At the DFT (PBEsol) level, osmium ruthenium phosphide (OsRuP₄) (space group P2₁/c, monoclinic) (remark: doubtful) shows a static k value of 30.7.

According to PBE+D3(BJ), tin lead iodide (SnPb₃I₈) (space group P-3m1, trigonal) has a static k value of 18.0.

According to DFT (PBE), Ge₂O₆Sn (space group C2, monoclinic) has a static k value of 6.9.

At the DFT (PBEsol) level, AlBP₂ (space group P-4m2, tetragonal) (remark: doubtful) shows a static k value of 11.4.

According to DFT (PBE), zincblende aluminium arsenide has a static k value of 11.6. Experiment gives it a static permittivity of 10.1 (zincblende, 298 K).

According to DFT (PBE), CsO3Cl (space group R3m) has a static k value of 6.4.

According to DFT (PBEsol), GeHf₂O₆Zn (space group R3, rhombohedral) has a static k value of 126.1.

At the DFT (PBEsol) level, disodium tungstate (space group Fd-3m, cubic) shows a static k value of 6.0. As measured, it has a static permittivity of 5.6 (ceramic, microwave frequency).

At the DFT (PBEsol) level, Al6GaBP8 (space group F-43m) (remark: doubtful) shows a static k value of 11.2.

According to DFT (PBE), Be2SeS (space group P-4m2) has a static k value of 7.6.

At the DFT (PBEsol) level, titanium orthosilicate (space group Cmmm, orthorhombic) (remark: doubtful: two programs disagree under PBEsol) shows a static k value of 128.1. As measured, Ti0.5Si0.5O2 (alloy) has a static permittivity of 23 (sol-gel film calcined at 600 C, 0.5 kHz to 13 MHz, approximate).

At the DFT (PBEsol) level, lanthanum scandium aluminum oxide (La₂ScAlO₆) (space group Cm, monoclinic) shows a static k value of 12.8.

At the DFT (PBEsol) level, gallium aluminum phosphide (Ga₂AlP₃) (space group I-4m2, tetragonal) shows a static k value of 11.9.

At the DFT (PBE) level, ZnHgIn4S8 (space group F-43m) (remark: doubtful) shows a static k value of 17.3.

According to DFT (PBEsol), HfZrSi2O8 (space group P2) has a static k value of 17.6.

At the DFT (PBE) level, Na3LiBr2Cl2 (space group Cmm2) shows a static k value of 4.2.

According to DFT (PBE), indium aluminum oxide (InAlO₃) (space group R32, rhombohedral) has a static k value of 14.0.

According to DFT (PBEsol), GeLi₄O₆Si (space group Cm, monoclinic) has a static k value of 6.5.

At the DFT (PBEsol) level, MgGeP2 (space group I-42d) (remark: doubtful) shows a static k value of 12.1.

At the DFT (PBE) level, SSeTe₂Zn₄ (space group Amm2, orthorhombic) (remark: doubtful) shows a static k value of 11.8.

According to DFT (r2SCAN), LiI (space group Fm-3m) has a static k value of 18.6. In experiments on it, the static permittivity is 16.85.

At the DFT (PBEsol) level, reidite (zirconium orthosilicate) shows a static k value of 15.7. Experiment gives ZrSiO4 (phase not stated) a static permittivity of 11.5 (298 K).

According to DFT (PBE), C₃Si₂Ti (space group P6₃mc, hexagonal) (remark: doubtful) has a static k value of 16.6.

At the DFT (PBEsol) level, AlGaPAs (space group Pmc21) (remark: doubtful) shows a static k value of 12.3.

According to DFT (PBE), sulvanite-type copper tantalum sulfide (space group P-43m, cubic) has a static k value of 6.2.

According to DFT (PBE), zinc aluminate spinel (space group Fd-3m, cubic) has a static k value of 9.3. In experiments on ZnAl2O4 (Fd-3m), the static permittivity is 8.71 (spinel, microwave frequency, transparent SPS ceramic).

According to PBE+D3(BJ), Sn3PbI8 (space group P-3m1) has a static k value of 20.8.

According to DFT (PBE), ordered Mg₀.₂₅Zn₀.₇₅O (space group Amm2, orthorhombic) (remark: doubtful) has a static k value of 8.6.

According to DFT (r2SCAN), zirconium tin oxide (ZrSnO₄) (space group Pmma, orthorhombic) has a static k value of 6.9.

At the DFT (PBE) level, KH2P (space group P21/m) shows a static k value of 6.9.

At the DFT (PBEsol) level, CdHgIP (space group Pmm2, orthorhombic) (remark: doubtful) shows a static k value of 12.2.

According to DFT (PBEsol), Au3AsS3 (space group R3c) has a static k value of 13.6.